First-principles data

* AgMnTiS4 [Imma, #74]: MACE-MPA-0 (machine-learned potential) volume per atom 19.8 Å^3/atom